cubic Pd (palladium) (No. 225), one oxygen atom captured by a single vacancy; PBEsol on rescaled r2SCAN geometries (remark: not checked against measurements; run without spin, though r2SCAN would give the crystal moments); log₁₀ cv for 50% O trapping at 100 °C (cv in vacancies per host atom) -15.3; log₁₀ cv for 50% O trapping at 400 °C (cv in vacancies per host atom) -8.9; log₁₀ cv for 50% O trapping at 800 °C (cv in vacancies per host atom) -5.9
tetragonal CuAl2 (copper dialuminide) (No. 140), O at a vacancy trap on the Al sublattice; r2SCAN+rVV10 on rescaled r2SCAN geometries (remark: not checked against measurements); log₁₀ cv for 50% O trapping at 100 °C (cv in vacancies per host atom) -4.4; log₁₀ cv for 50% O trapping at 400 °C (cv in vacancies per host atom) -2.8; log₁₀ cv for 50% O trapping at 800 °C (cv in vacancies per host atom) -2.0